Calculations on the gas-phase reaction HfCl4 + Si(OSiH3)3 → HfCl3 + SiCl(OSiH3)3 (second reactant: a molecular model of an E′ centre, which is a threefold Si with an unpaired electron; surface modeled: silica) with ωB97X-D3(BJ) yield a Hf Hirshfeld charge (first product) of 0.57 e, a r_Si–Cl (new bond in product 2) of 2.06 Å, a BO_Mayer(Si–Cl) of the new bond in product 2 of 1.12 and a Hirshfeld (stockholder) charge on the reaction-centre Si of the second product of 0.57 e.

With ωB97X-D3(BJ), we obtain for gas-phase abstraction from HfI$_4$ by SiH$_3$ to form HfI$_3$ and SiH$_3$I a Hf Hirshfeld charge (first product) of 0.37 e, a r_Si–I (new bond in product 2) of 2.42 Å, a BO_Mayer(Si–I) of the new bond in product 2 of 1.14 and a Si Hirshfeld charge (product 2) of 0.28 e.